{"compound": "Ca2Fe2N3", "space_group": "C2/m", "method": "DFT-r2SCAN", "distance between the nearest iron and nitrogen atoms [angstrom]": 1.87, "distance between the nearest calcium and nitrogen atoms [angstrom]": 2.37}
{"compound": "Tl3DyAc2Te6", "space_group": "C2/m", "method": "r2SCAN+rVV10", "distance between the nearest dysprosium and tellurium atoms [angstrom]": 3.11, "distance between the nearest actinium and tellurium atoms [angstrom]": 3.31, "distance between the nearest thallium and tellurium atoms [angstrom]": 3.43}
{"compound": "Rb2PtH4", "space_group": "P42/mnm", "method": "DFT-r2SCAN", "distance between the nearest platinum and hydrogen atoms [angstrom]": 1.65, "distance between the nearest rubidium and hydrogen atoms [angstrom]": 2.97}
{"compound": "MgCrO4·5H2O", "space_group": "P-1", "method": "r2SCAN+rVV10", "distance between the nearest oxygen and hydrogen atoms [angstrom]": 0.97, "distance between the nearest chromium and oxygen atoms [angstrom]": 1.63, "distance between the nearest magnesium and oxygen atoms [angstrom]": 2.02}